1. Cu₅AlO₄ (P4/mmm): r2SCAN E_form -0.91 eV per atom